Relaxed structures from a DFT study of Ni on C's site in C (Fd-3m)

They can include metastable forms, forms that only their symmetry keeps from distorting, and reference structures, such as a clean host or a free molecule. Many lattices were held, and may come from another functional. Learned potentials proposed many of the starting structures, and made any amorphous part.

A supercell with the defect (215 C and 1 Ni atoms), relaxed in HSE06:
216
Lattice="0 0 10.6793 0 -10.6793 0 10.6793 0 0" pbc="T T T"
C 2.156 -4.678 0.245
C 0.44 -10.236 0.446
C 4.006 -10.236 0.446
C 7.566 -10.233 0.446
C 5.793 -8.466 0.449
C 9.346 -8.453 0.449
C 4.074 -6.741 0.393
C 7.565 -6.673 0.446
C 5.784 -4.893 0.444
C 9.347 -4.893 0.443
C 0.422 -3.082 0.434
C 4.004 -3.092 0.427
C 7.565 -3.114 0.443
C 2.222 -1.327 0.439
C 5.789 -1.329 0.442
C 9.336 -1.328 0.443
C 2.224 -8.469 0.454
C 0.461 -6.665 0.457
C 3.117 -9.354 1.342
C 10.222 -9.358 1.34
C 6.679 -9.349 1.338
C 4.897 -7.578 1.342
C 8.456 -7.564 1.337
Ni 2.883 -5.784 1.335
C 6.672 -5.785 1.335
C 10.242 -5.785 1.335
C 1.326 -3.958 1.303
C 4.897 -3.991 1.328
C 8.455 -4.005 1.333
C 3.117 -2.215 1.328
C 6.679 -2.22 1.332
C 10.222 -2.211 1.329
C 1.332 -0.445 1.335
C 4.898 -0.445 1.335
C 8.449 -0.445 1.335
C 1.326 -7.611 1.366
C 2.222 -10.243 2.23
C 5.789 -10.24 2.228
C 9.336 -10.242 2.227
C 0.422 -8.487 2.236
C 4.004 -8.477 2.243
C 7.565 -8.456 2.227
C 5.784 -6.677 2.226
C 9.347 -6.677 2.227
C 0.461 -4.904 2.212
C 7.565 -4.896 2.223
C 2.224 -3.101 2.215
C 5.794 -3.103 2.221
C 9.346 -3.117 2.221
C 0.44 -1.333 2.223
C 4.006 -1.333 2.223
C 7.566 -1.336 2.224
C 4.075 -4.828 2.278
C 2.156 -6.892 2.425
C 1.33 -9.367 3.132
C 4.899 -9.357 3.121
C 8.451 -9.348 3.118
C 6.673 -7.566 3.117
C 10.227 -7.574 3.123
C 1.332 -5.817 3.15
C 4.893 -5.79 3.119
C 8.456 -5.787 3.114
C 3.112 -3.997 3.117
C 6.675 -4.006 3.112
C 10.244 -4.01 3.109
C 1.334 -2.222 3.112
C 4.896 -2.223 3.113
C 8.455 -2.229 3.113
C 3.116 -0.45 3.118
C 10.229 -0.45 3.117
C 6.677 -0.449 3.116
C 3.108 -7.653 3.198
C 0.439 -10.246 4.011
C 4.006 -10.246 4.014
C 7.563 -10.237 4.007
C 5.785 -8.459 4.009
C 9.339 -8.46 4.01
C 0.427 -6.687 4.031
C 4.002 -6.692 4.021
C 7.565 -6.677 4.006
C 2.227 -4.905 4.012
C 5.791 -4.898 4.012
C 9.347 -4.899 4.002
C 0.448 -3.119 4
C 4.006 -3.107 4.011
C 7.565 -3.117 4.002
C 2.224 -1.337 4.006
C 5.787 -1.337 4.005
C 9.343 -1.34 4.004
C 2.229 -8.515 4.064
C 3.114 -9.377 4.927
C 6.675 -9.347 4.898
C 10.231 -9.349 4.9
C 1.332 -7.582 4.915
C 4.898 -7.57 4.904
C 8.451 -7.567 4.898
C 3.117 -5.792 4.901
C 6.678 -5.787 4.898
C 10.225 -5.79 4.905
C 1.336 -4.009 4.894
C 4.895 -4.006 4.895
C 8.455 -4.007 4.891
C 3.114 -2.223 4.896
C 6.676 -2.227 4.892
C 10.233 -2.228 4.891
C 1.332 -0.452 4.899
C 4.897 -0.45 4.897
C 8.453 -0.448 4.895
C 2.225 -10.248 5.799
C 5.785 -10.236 5.787
C 9.342 -10.236 5.787
C 0.44 -8.461 5.796
C 4.006 -8.463 5.795
C 7.563 -8.456 5.788
C 2.223 -6.68 5.792
C 5.788 -6.678 5.789
C 9.338 -6.677 5.791
C 0.442 -4.897 5.785
C 4.006 -4.897 5.785
C 7.566 -4.895 5.783
C 2.224 -3.115 5.782
C 5.787 -3.115 5.782
C 9.343 -3.116 5.78
C 0.442 -1.338 5.782
C 4.006 -1.335 5.785
C 7.564 -1.336 5.784
C 1.332 -9.348 6.681
C 4.897 -9.346 6.679
C 8.454 -9.345 6.677
C 3.116 -7.567 6.68
C 6.676 -7.565 6.678
C 10.23 -7.566 6.68
C 1.333 -5.785 6.674
C 4.897 -5.785 6.675
C 8.45 -5.785 6.675
C 3.116 -4.003 6.67
C 6.676 -4.004 6.671
C 10.23 -4.003 6.669
C 1.332 -2.221 6.668
C 4.897 -2.224 6.67
C 8.454 -2.225 6.672
C 3.113 -0.445 6.674
C 6.675 -0.445 6.675
C 10.232 -0.445 6.675
C 2.225 -1.321 7.55
C 0.442 -10.232 7.567
C 4.006 -10.234 7.564
C 7.564 -10.233 7.565
C 2.224 -8.455 7.567
C 5.786 -8.455 7.567
C 9.343 -8.453 7.569
C 0.442 -6.673 7.564
C 4.006 -6.673 7.564
C 7.566 -6.674 7.566
C 2.223 -4.89 7.557
C 5.788 -4.892 7.56
C 9.338 -4.892 7.558
C 0.44 -3.109 7.553
C 4.006 -3.107 7.554
C 7.563 -3.113 7.561
C 5.785 -1.333 7.562
C 9.342 -1.333 7.562
C 3.117 -5.777 8.448
C 10.225 -5.779 8.444
C 1.332 -3.988 8.434
C 4.898 -3.999 8.445
C 3.114 -2.192 8.422
C 10.231 -2.22 8.449
C 1.332 -0.439 8.45
C 3.114 -9.346 8.453
C 6.676 -9.342 8.457
C 10.233 -9.341 8.458
C 1.335 -7.561 8.455
C 4.895 -7.563 8.455
C 8.455 -7.563 8.459
C 6.677 -5.782 8.452
C 8.451 -4.002 8.451
C 6.675 -2.222 8.452
C 4.897 -0.44 8.452
C 8.454 -0.442 8.454
C 2.223 -10.233 9.343
C 5.787 -10.232 9.344
C 9.342 -10.23 9.345
C 0.448 -8.451 9.348
C 4.006 -8.463 9.338
C 7.565 -8.452 9.347
C 2.227 -6.665 9.337
C 5.791 -6.671 9.337
C 9.347 -6.671 9.347
C 0.427 -4.882 9.318
C 4.001 -4.877 9.328
C 7.565 -4.892 9.343
C 2.229 -3.054 9.285
C 5.785 -3.111 9.34
C 9.339 -3.11 9.339
C 0.439 -1.323 9.337
C 4.006 -1.323 9.335
C 7.563 -1.332 9.342
C 1.334 -9.347 10.237
C 4.896 -9.346 10.236
C 8.455 -9.34 10.236
C 3.112 -7.572 10.232
C 6.675 -7.563 10.237
C 10.244 -7.559 10.24
C 1.332 -5.753 10.199
C 4.892 -5.779 10.23
C 8.456 -5.783 10.235
C 6.673 -4.003 10.232
C 10.227 -3.995 10.226
C 3.108 -3.917 10.151
C 1.33 -2.202 10.217
C 4.899 -2.212 10.228
C 8.451 -2.221 10.231
C 3.116 -0.44 10.231
C 6.677 -0.441 10.233
C 10.229 -0.44 10.232
